First-principles data

Cu₂InGaW₄O₁₆ (No. 5) by HSE03 (remark: doubtful: it includes the strain energy of another functional's geometry) → CuInW₂O₈–CuGaW₂O₈ mixing energy (C2/c endmembers as reference) 6.722 meV per atom